harmonic transition-state theory on optB88-vdW//rev-vdW-DF2 predicts that Si2Cl6(a) → SiCl2SiCl3(a) + Cl(a) on Si-terminated t-MoSi2(112) predosed to a coverage of 4.8 Br atoms/nm² (slab cell with a surface area of 1.24 nm²) (remark: the same calculation in rev-vdW-DF2 missed its lab check on clean surfaces' barriers; the surface itself rearranges; the layer rearranges into a higher form than its reference, and a lower one may exist; the saddle is mainly another motion than the bond's breaking; may be too fast, as any rise to the separated fragments isn't counted) has a log10 of the forward rate coefficient in s⁻¹ at 200 °C of -5.1, a log10 of the forward rate coefficient in s⁻¹ at 300 °C of -2.2, a log10 of the forward rate coefficient in s⁻¹ at 400 °C of -0.2 and a log10 γ (reaction probability per gas-phase collision with the surface, no blocking by the layer, 300 °C) of -14.7.

harmonic transition-state theory on r2SCAN+rVV10//rev-vdW-DF2 predicts that SiH3N(CH3)2_ad → N(CH3)2_ad + SiH3_ad on Br-precovered TaSi2(10-12) (Si-term., 7.9 Br_ad/nm²) (slab cell with a surface area of 1.53 nm²) (remark: the same calculation in rev-vdW-DF2 missed its lab check on clean surfaces' barriers; the surface itself rearranges; an adsorbed state may be short-lived; it may split as it lands; the layer has a lower arrangement that the search missed; the saddle has no imaginary mode on a rigid slab; the layer rearranges into a higher form than its reference, and a lower one may exist; may include a further rebuilding of the surface; a lower path, on which other bonds change too, may exist; may be too fast, as any rise to the separated fragments isn't counted) has a log10 of the forward rate coefficient in s⁻¹ at 200 °C of -29.9, a log10 of the forward rate coefficient in s⁻¹ at 300 °C of -23.1 and a log10 of the forward rate coefficient in s⁻¹ at 400 °C of -18.4.

harmonic transition-state theory on rev-vdW-DF2 predicts that the Langmuir–Hinshelwood step cyclo[C(CH3)(O)CHCHCHCH](a) + O(a) → cyclo[C(CH3)(O)CHCCHCH](a) + OH(a) over Rh(100) (remark: this method missed its lab check on barriers) has a log10 of the forward rate constant in s⁻¹ at 200 °C, per site at unit coverages of -1.1, a log10 of the forward rate constant in s⁻¹ at 300 °C, per site at unit coverages of 1.3, a log10 of the forward rate constant in s⁻¹ at 400 °C, per site at unit coverages of 3.0 and a log10 of the reverse rate constant in s⁻¹ at 300 °C, per site at unit coverages of 4.8.

harmonic transition-state theory on rev-vdW-DF2 predicts that CH3CH2OH* → CH3CHOH* + H* on Mo(110), 1.1 C6H5CH3 per nm² precoverage (slab cell with a surface area of 1.75 nm²) (remark: this method missed its lab check on clean surfaces' barriers) has a log10 of the forward rate coefficient in s⁻¹ at 200 °C of 6.6, a log10 of the forward rate coefficient in s⁻¹ at 300 °C of 7.6, a log10 of the forward rate coefficient in s⁻¹ at 400 °C of 8.3 and a log10 of the reverse rate constant in s⁻¹ at 300 °C, per site at unit coverages of 2.8.

harmonic transition-state theory on RPBE//rev-vdW-DF2 gives the surface reaction Ir(CH2CHCH2)3_ads → Ir(CH2CHCH2)2(CH2CHCH)_ads + H_ads on Ir(211) with 7.7 × 10¹⁴ cm⁻² of preadsorbed O (slab cell with a surface area of 1.82 nm²) (remark: may be too fast, as any rise to the separated fragments isn't counted) a log10 of the forward rate coefficient in s⁻¹ at 200 °C of -11.5, a log10 of the forward rate coefficient in s⁻¹ at 300 °C of -7.5, a log10 of the forward rate coefficient in s⁻¹ at 400 °C of -4.7 and a log10 γ (reaction probability per gas-phase collision with the surface, no blocking by the layer, 300 °C) of -26.8.

harmonic transition-state theory on RPBE//rev-vdW-DF2 predicts that the decomposition step of surface-bound cyclic C(CH2CH3)(SiH3)CHCHCHCH to cyclic C(CH2CH3)(SiH2)CHCHCHCH plus adsorbed H on Co/Si-terminated CoSi2(110) (remark: the barrier may be too low, as DFT didn't follow the whole path; it probably has a faster way to split) has a log10 of the forward rate coefficient in s⁻¹ at 200 °C of -2.6, a log10 of the forward rate coefficient in s⁻¹ at 300 °C of 0.0, a log10 of the forward rate coefficient in s⁻¹ at 400 °C of 1.7, a log10 of the reverse rate constant in s⁻¹ at 300 °C, per site at unit coverages of -3.0 and a common logarithm of the reaction probability per molecule striking the surface from the gas at 300 °C of -17.5.

harmonic transition-state theory on rev-vdW-DF2 predicts that the step Ru(acac)2(CO)2* → Ru(acac)(CO)2* + acac* on an Ru(10-15) slab carrying 5.9 preadsorbed O per nm² (1.69 nm² cell, acac: acetylacetonate) (remark: this method missed its lab check on clean surfaces' barriers; the layer rearranges into a higher form than its reference, and a lower one may exist; the search may have missed a lower arrangement of the layer; DFT didn't follow the whole path; may be too fast, as any rise to the separated fragments isn't counted) has a log10 of the forward rate coefficient in s⁻¹ at 200 °C of 1.7, a log10 of the forward rate coefficient in s⁻¹ at 300 °C of 3.8, a log10 of the forward rate coefficient in s⁻¹ at 400 °C of 5.3 and a log10 γ (reaction probability per gas-phase collision with the surface, no blocking by the layer, 300 °C) of -0.9.

harmonic transition-state theory on RPBE//rev-vdW-DF2 predicts that the reaction Ru(acac)2(CO)2* + H* → Ru(acac)(CO)2* + Hacac* on Al-terminated RuAl(100) precovered with 11.2 H per nm² (1.61 nm² cell, Hacac: acetylacetone (enol), acac: acetylacetonate) (remark: the barrier may be too low, as DFT didn't follow the whole path; DFT didn't follow the whole path; may be too fast, as any rise to the separated fragments isn't counted) has a log10 of the forward rate constant in s⁻¹ at 200 °C, per site at unit coverages of -9.6, a log10 of the forward rate constant in s⁻¹ at 300 °C, per site at unit coverages of -5.5 and a log10 of the forward rate constant in s⁻¹ at 400 °C, per site at unit coverages of -2.7.

harmonic transition-state theory on RPBE//rev-vdW-DF2 gives the bond scission step Si2Cl6* → SiCl2SiCl3* + Cl* on the Co/Si-terminated (100) facet of CoSi decorated with Co adatoms at 20.5 nm⁻² (slab cell with a surface area of 1.17 nm²) (remark: it may split as it lands; may be too fast, as any rise to the separated fragments isn't counted; further bonds break past the saddle; the reactant is unbound in this method, so this means little) a log10 of the forward rate coefficient in s⁻¹ at 200 °C of 9.4, a log10 of the forward rate coefficient in s⁻¹ at 300 °C of 9.9 and a log10 of the forward rate coefficient in s⁻¹ at 400 °C of 10.3.

harmonic transition-state theory on optB88-vdW//rev-vdW-DF2 predicts that the reaction Mo(HN(CH3)2)(N(CH3)2)2(NH2)* → Mo(N(CH3)2)2(NH2)* + HN(CH3)2* on Mo/N-terminated β-Mo2N(001) (remark: the same calculation in rev-vdW-DF2 missed its lab check on barriers; the program warned about an electronic state; only an estimate, as no saddle converged) has a log10 of the forward rate coefficient in s⁻¹ at 200 °C of 5.2, a log10 of the forward rate coefficient in s⁻¹ at 300 °C of 6.7, a log10 of the forward rate coefficient in s⁻¹ at 400 °C of 7.8 and a log10 of the reverse rate constant in s⁻¹ at 300 °C, per site at unit coverages of 0.7.

harmonic transition-state theory on optB88-vdW//rev-vdW-DF2 predicts that the reaction Ni(CH2CHCH2)(Cp)* → Ni(CH2CCH2)(Cp)* + H* on Si-terminated NiSi2(111) precovered with 2.6 N(CH3)2 per nm² (slab cell with a surface area of 1.15 nm²) (remark: the same calculation in rev-vdW-DF2 missed its lab check on clean surfaces' barriers; may be too fast, as any rise to the separated fragments isn't counted) has a log10 of the forward rate coefficient in s⁻¹ at 200 °C of -2.3, a log10 of the forward rate coefficient in s⁻¹ at 300 °C of 0.5, a log10 of the forward rate coefficient in s⁻¹ at 400 °C of 2.6 and a log10 γ (reaction probability per gas-phase collision with the surface, no blocking by the layer, 300 °C) of -5.5.

harmonic transition-state theory on r2SCAN+rVV10//rev-vdW-DF2 gives the reaction CNH2* → NH2* + C* on Si/Ti-terminated Ti5Si3(0001) (remark: the same calculation in rev-vdW-DF2 missed its lab check on barriers; run without spin, with rev-vdW-DF2's change with spin added; the program warned about an electronic state; a lower path, on which other bonds change too, may exist) a log10 of the forward rate coefficient in s⁻¹ at 200 °C of 0.8, a log10 of the forward rate coefficient in s⁻¹ at 300 °C of 3.1 and a log10 of the forward rate coefficient in s⁻¹ at 400 °C of 4.7.

harmonic transition-state theory on optB88-vdW//rev-vdW-DF2 predicts that the reaction SiF* → F* + Si* on Si-terminated NbSi2(10-12) precovered with 13.7 Si per nm² (slab cell with a surface area of 1.53 nm²) (remark: the same calculation in rev-vdW-DF2 missed its lab check on clean surfaces' barriers; the surface itself rearranges; the layer has a lower arrangement that the search missed) has a log10 of the forward rate coefficient in s⁻¹ at 200 °C of 7.1, a log10 of the forward rate coefficient in s⁻¹ at 300 °C of 8.1, a log10 of the forward rate coefficient in s⁻¹ at 400 °C of 8.8 and a log10 of the reverse rate constant in s⁻¹ at 300 °C, per site at unit coverages of 3.0.

harmonic transition-state theory on rev-vdW-DF2 gives the reaction Ni(tmeda)Cl2* + O* → Ni(CH3N(CH3)CH2CHN(CH3)CH3)Cl2* + OH* on Ni(111) (tmeda: tetramethylethylenediamine) (remark: this method missed its lab check on barriers; the barrier may be far too high, as the path may not begin at the reactant's lowest pose; only an estimate, as no saddle converged) a log10 of the forward rate constant in s⁻¹ at 200 °C, per site at unit coverages of -5.9, a log10 of the forward rate constant in s⁻¹ at 300 °C, per site at unit coverages of -2.7, a log10 of the forward rate constant in s⁻¹ at 400 °C, per site at unit coverages of -0.4 and a log10 of the reverse rate constant in s⁻¹ at 300 °C, per site at unit coverages of -7.4.

harmonic transition-state theory on r2SCAN+rVV10//rev-vdW-DF2 predicts that the reaction SiH2I2* → SiH2I* + I* on Ni-terminated δ-Ni2Si(100) (axes b < a < c) precovered with 5.7 I per nm² (slab cell with a surface area of 1.05 nm²) (remark: the same calculation in rev-vdW-DF2 missed its lab check on clean surfaces' barriers; an adsorbed state may be short-lived; a lower path, on which other bonds change too, may exist) has a log10 of the forward rate coefficient in s⁻¹ at 200 °C of 5.5, a log10 of the forward rate coefficient in s⁻¹ at 300 °C of 6.7, a log10 of the forward rate coefficient in s⁻¹ at 400 °C of 7.6 and a log10 of the reverse rate constant in s⁻¹ at 300 °C, per site at unit coverages of 1.9.

harmonic transition-state theory on rev-vdW-DF2 gives Al(CH3)2Cl(ads) → Al(CH3)2(ads) + Cl(ads) over Cp-precovered (3.0 per nm²) Al/Sc-terminated Al3Sc(111) (slab cell with a surface area of 2.03 nm²) (remark: this method missed its lab check on clean surfaces' barriers; the surface itself rearranges; the saddle has no imaginary mode on a rigid slab; may include a further rebuilding of the surface; may be too fast, as any rise to the separated fragments isn't counted) a log10 of the forward rate coefficient in s⁻¹ at 200 °C of 9.0, a log10 of the forward rate coefficient in s⁻¹ at 300 °C of 9.6 and a log10 of the forward rate coefficient in s⁻¹ at 400 °C of 10.0.

harmonic transition-state theory on r2SCAN+rVV10//rev-vdW-DF2 gives the reaction TaI5* → TaI4* + I* on Al-terminated Al3Ta(110) precovered with 17.2 Al per nm² (1.4 nm² cell) (remark: the same calculation in rev-vdW-DF2 missed its lab check on clean surfaces' barriers; the surface itself rearranges; may be too fast, as any rise to the separated fragments isn't counted) a log10 of the forward rate coefficient in s⁻¹ at 200 °C of 12.6, a log10 of the forward rate coefficient in s⁻¹ at 300 °C of 12.6 and a log10 of the forward rate coefficient in s⁻¹ at 400 °C of 12.5.

harmonic transition-state theory on optB88-vdW//rev-vdW-DF2 predicts that the reaction RuCl2(CO)3* + H* → RuCl(CO)3* + HCl* on Ru/Si-terminated CsCl-type RuSi(110) precovered with 10.3 H per nm² (slab cell with a surface area of 0.97 nm²) (remark: the same calculation in rev-vdW-DF2 missed its lab check on clean surfaces' barriers; an adsorbed state may be short-lived; may be too fast, as any rise to the separated fragments isn't counted) has a log10 of the forward rate constant in s⁻¹ at 200 °C, per site at unit coverages of 0.6, a log10 of the forward rate constant in s⁻¹ at 300 °C, per site at unit coverages of 2.8 and a log10 of the forward rate constant in s⁻¹ at 400 °C, per site at unit coverages of 4.4.

harmonic transition-state theory on r2SCAN+rVV10//rev-vdW-DF2 predicts that AlClF* → AlCl* + F* on the Al-terminated Ni2Al3(10-11) surface (remark: the same calculation in rev-vdW-DF2 missed its lab check on barriers) has a log10 of the forward rate coefficient in s⁻¹ at 200 °C of 9.3, a log10 of the forward rate coefficient in s⁻¹ at 300 °C of 9.9, a log10 of the forward rate coefficient in s⁻¹ at 400 °C of 10.3 and a log10 of the reverse rate constant in s⁻¹ at 300 °C, per site at unit coverages of 6.9.

harmonic transition-state theory on rev-vdW-DF2 predicts that CH3C(O)CHC(CH2)O* → CH2C(O)CHC(CH2)O* + H* on the Sc/Si-terminated ScSi(010) surface (lattice constants c < a < b) (remark: this method missed its lab check on barriers) has a log10 of the forward rate coefficient in s⁻¹ at 200 °C of 5.9, a log10 of the forward rate coefficient in s⁻¹ at 300 °C of 7.0, a log10 of the forward rate coefficient in s⁻¹ at 400 °C of 7.8 and a log10 of the reverse rate constant in s⁻¹ at 300 °C, per site at unit coverages of 5.6.

harmonic transition-state theory on RPBE//rev-vdW-DF2 gives the reaction Cu(cyclo[CH2CH2CHCHCH2CHCHCH])* → Cu* + cyclo[CH2CH2CHCHCH2CHCHCH]* on Al/Cu-terminated θ-CuAl2(101) (remark: the saddle has no imaginary mode on a rigid slab; the surface itself rearranges) a log10 of the forward rate coefficient in s⁻¹ at 200 °C of 3.5, a log10 of the forward rate coefficient in s⁻¹ at 300 °C of 5.0, a log10 of the forward rate coefficient in s⁻¹ at 400 °C of 6.0 and a log10 of the reverse rate constant in s⁻¹ at 300 °C, per site at unit coverages of 4.3.

harmonic transition-state theory on RPBE//rev-vdW-DF2 gives the reaction Al(C2H5)3* → Al(C2H5)2* + C2H5* on Al/Ni-terminated NiAl(110) precovered with 2.4 dmap per nm² (1.64 nm² cell, dmap: 1-dimethylamino-2-propoxide) (remark: it may split as it lands; the layer has a lower arrangement that the search missed; the saddle has no imaginary mode on a rigid slab; may be too fast, as any rise to the separated fragments isn't counted; the reactant is unbound in this method, so this means little) a log10 of the forward rate coefficient in s⁻¹ at 200 °C of -6.6, a log10 of the forward rate coefficient in s⁻¹ at 300 °C of -3.9 and a log10 of the forward rate coefficient in s⁻¹ at 400 °C of -2.0.

harmonic transition-state theory on RPBE//rev-vdW-DF2 gives the reaction HfCpNCl* → HfCpN* + Cl* on Hf/N-terminated HfN(100) a log10 of the forward rate coefficient in s⁻¹ at 200 °C of 4.6, a log10 of the forward rate coefficient in s⁻¹ at 300 °C of 6.0, a log10 of the forward rate coefficient in s⁻¹ at 400 °C of 7.0 and a log10 of the reverse rate constant in s⁻¹ at 300 °C, per site at unit coverages of 6.7.

harmonic transition-state theory on r2SCAN+rVV10//rev-vdW-DF2 gives the AlH(CH3)I* → AlH(CH3)* + I* step on a η2-CuAl(001) slab with Al/Cu termination, Miller indices referred to axes b < c < a (remark: the same calculation in rev-vdW-DF2 missed its lab check on barriers) a log10 of the forward rate coefficient in s⁻¹ at 200 °C of 9.2, a log10 of the forward rate coefficient in s⁻¹ at 300 °C of 9.9, a log10 of the forward rate coefficient in s⁻¹ at 400 °C of 10.3, a log10 of the reverse rate constant in s⁻¹ at 300 °C, per site at unit coverages of 9.6 and a common logarithm of the reaction probability per molecule striking the surface from the gas at 300 °C of 0.0.